Calculated properties

In-Ga-Zn oxide (amorphous, 1:3:6 metal atomic ratio), O atom (bonded to 1 Ga and 2 Zn; to 1 Ga and 3 Zn without the defect; 2.38 Å from the defect) at an O vacancy (charge 0; the missing O was bonded to 2 Ga and 2 Zn; nearest metals Ga at 1.4 Å, Ga at 1.6 Å, Zn at 2.1 Å, Zn at 2.5 Å and Zn at 3.3 Å) by r²SCAN (remark: not checked against measurements; a learned potential made the glass; with the core hole its sign may differ) → initial-state O 1s binding-energy shift (relative to its element's mean in the defect-free film) -0.50 eV, initial-state O 1s binding-energy shift (relative to the same atom without the defect) -0.01 eV
InGaZnO4 (amorphous, quench rate = 3 K/ps), O atom (bonded to 1 In, 1 Ga and 2 Zn; 2.90 Å from the defect) at an O vacancy holding two H (charge 0; as two H on metals; the missing O was bonded to 2 In, 1 Ga and 1 Zn; nearest metals Ga at 1.7 Å, Zn at 2.0 Å, In at 2.2 Å, In at 2.6 Å and Zn at 3.3 Å) by r²SCAN (remark: not checked against measurements; a learned potential made the glass; with the core hole its sign may differ) → initial-state O 1s binding-energy shift (relative to its element's mean in the defect-free film) -0.23 eV, initial-state O 1s binding-energy shift (relative to the same atom without the defect) -0.11 eV
amorphous In-Ga-Zn oxide (In:Ga:Zn = 5:1:6), O atom (bonded to 2 In and 2 Zn; 2.43 Å from the defect) at an O vacancy (charge +2; the missing O was bonded to 2 In and 2 Zn; nearest metals In at 2.2 Å, Zn at 2.2 Å, Zn at 2.2 Å, In at 2.3 Å and Zn at 3.6 Å) by r²SCAN (remark: not checked against measurements; a learned potential made the glass; includes a lasting rearrangement of the glass; without the cell's charged background, about 0.2 eV higher per unit of positive charge; with the core hole its sign may differ) → initial-state O 1s binding-energy shift (relative to its element's mean in the defect-free film) 0.40 eV, initial-state O 1s binding-energy shift (relative to the same atom without the defect) 0.52 eV
amorphous In2O3, O atom (bonded to 4 In; 2.82 Å from the defect) at an O vacancy (charge 0; the missing O was bonded to 4 In; nearest metals In at 1.6 Å, In at 2.1 Å, In at 2.1 Å and In at 2.7 Å) by r²SCAN (remark: not checked against measurements; a learned potential made the glass; it may ionize in a larger cell; with the core hole its sign may differ) → initial-state O 1s binding-energy shift (relative to its element's mean in the defect-free film) 0.20 eV, initial-state O 1s binding-energy shift (relative to the same atom without the defect) 0.00 eV
amorphous Ga-Zn oxide (Ga:Zn = 5:1), O atom (bonded to 2 Ga and 1 Zn; to 2 Ga and 2 Zn without the defect; 2.38 Å from the defect) at interstitial H (charge +1; as a hydroxyl; nearest metals Ga at 2.5 Å, Ga at 2.5 Å, Zn at 2.5 Å, Zn at 2.5 Å and Ga at 2.6 Å) by r²SCAN (remark: not checked against measurements; a learned potential made the glass; includes a lasting rearrangement of the glass; without the cell's charged background, about 0.2 eV higher per unit of positive charge; with the core hole its sign may differ) → initial-state O 1s binding-energy shift (relative to its element's mean in the defect-free film) 0.26 eV, initial-state O 1s binding-energy shift (relative to the same atom without the defect) -0.04 eV
In-Ga-Zn oxide (amorphous, 4:1:1 metal atomic ratio), O atom (bonded to 4 In; 2.76 Å from the defect) at an O vacancy holding two H (charge 0; as two H on metals; the missing O was bonded to 4 In; nearest metals In at 2.2 Å, In at 2.2 Å, In at 2.2 Å, In at 2.3 Å and In at 3.7 Å) by r²SCAN (remark: not checked against measurements; a learned potential made the glass; includes a lasting rearrangement of the glass; with the core hole its sign may differ) → initial-state O 1s binding-energy shift (relative to its element's mean in the defect-free film) -0.29 eV, initial-state O 1s binding-energy shift (relative to the same atom without the defect) 0.17 eV
amorphous In-Ga-O with In:Ga = 1:1, O atom (bonded to 4 In; 3.76 Å from the defect) at an O vacancy (charge +2; the missing O was bonded to 2 In and 1 Ga; nearest metals Ga at 2.5 Å, In at 2.5 Å, In at 2.6 Å, Ga at 2.7 Å and In at 3.4 Å) by r²SCAN (remark: not checked against measurements; a learned potential made the glass; without the cell's charged background, about 0.2 eV higher per unit of positive charge; with the core hole its sign may differ) → initial-state O 1s binding-energy shift (relative to its element's mean in the defect-free film) 0.03 eV, initial-state O 1s binding-energy shift (relative to the same atom without the defect) -0.14 eV
Ga2O3 with an amorphous structure, O atom (bonded to 3 Ga; 2.68 Å from the defect) at an O vacancy (charge +2; the missing O was bonded to 3 Ga; nearest metals Ga at 2.2 Å, Ga at 2.3 Å, Ga at 2.7 Å, Ga at 3.3 Å and Ga at 3.8 Å) by r²SCAN (remark: not checked against measurements; a learned potential made the glass; without the cell's charged background, about 0.2 eV higher per unit of positive charge; with the core hole its sign may differ) → initial-state O 1s binding-energy shift (relative to its element's mean in the defect-free film) 0.56 eV, initial-state O 1s binding-energy shift (relative to the same atom without the defect) 0.30 eV
In-Ga-Zn oxide (amorphous, 3:1:1 metal atomic ratio), O atom (bonded to 2 In, 1 Ga and 1 Zn; 3.92 Å from the defect) at an O vacancy holding one H (charge -1; as H on metal; the missing O was bonded to 3 In; nearest metals In at 1.8 Å, In at 1.9 Å, In at 2.1 Å, Ga at 3.5 Å and In at 3.7 Å) by r²SCAN (remark: not checked against measurements; a learned potential made the glass; it may ionize in a larger cell; metals trap two of the electrons, and in HSE06 such forms are almost never as stable as charge +1; without the cell's charged background, about 0.2 eV higher per unit of positive charge; with the core hole its sign may differ) → initial-state O 1s binding-energy shift (relative to its element's mean in the defect-free film) -0.47 eV, initial-state O 1s binding-energy shift (relative to the same atom without the defect) 0.06 eV
In-Ga-Zn oxide (amorphous, 2:1:1 metal atomic ratio), O atom (bonded to 1 In, 1 Ga and 1 Zn; 2.74 Å from the defect) at an O vacancy holding one H (charge +1; as H on metal; the missing O was bonded to 1 In and 2 Ga; nearest metals In at 1.9 Å, Ga at 2.4 Å, Ga at 2.7 Å, Zn at 3.2 Å and Zn at 3.3 Å) by r²SCAN (remark: not checked against measurements; a learned potential made the glass; without the cell's charged background, about 0.2 eV higher per unit of positive charge; with the core hole its sign may differ) → initial-state O 1s binding-energy shift (relative to its element's mean in the defect-free film) 0.11 eV, initial-state O 1s binding-energy shift (relative to the same atom without the defect) 0.10 eV
amorphous In-Zn oxide (In:Zn = 1:5), O atom (bonded to 2 In and 2 Zn; 2.99 Å from the defect) at an O vacancy holding one H (charge -1; as H on metal; the missing O was bonded to 3 In; nearest metals In at 2.1 Å, In at 2.1 Å, In at 2.3 Å, In at 3.5 Å and Zn at 3.5 Å) by r²SCAN (remark: not checked against measurements; a learned potential made the glass; it may ionize in a larger cell; metals trap two of the electrons, and in HSE06 such forms are almost never as stable as charge +1; without the cell's charged background, about 0.2 eV higher per unit of positive charge; with the core hole its sign may differ) → initial-state O 1s binding-energy shift (relative to its element's mean in the defect-free film) 0.40 eV, initial-state O 1s binding-energy shift (relative to the same atom without the defect) 0.02 eV
amorphous In-Ga-O with In:Ga = 3:1, O atom (neighbours In at 1.99 Å (which has 4 O), In at 2.05 Å (5 O), In at 2.13 Å (6 O); 2.01 Å from the defect) at an O vacancy (charge +2; the missing O was bonded to 3 In; nearest metals In at 2.2 Å, In at 2.3 Å, In at 2.3 Å, In at 3.6 Å and In at 3.6 Å) by r²SCAN (remark: not checked against measurements; a learned potential made the glass; without the cell's charged background, about 0.2 eV higher per unit of positive charge; with the core hole its sign may differ) → initial-state O 1s binding-energy shift (relative to its element's mean in the defect-free film) 0.31 eV, initial-state O 1s binding-energy shift (relative to the same atom without the defect) 0.84 eV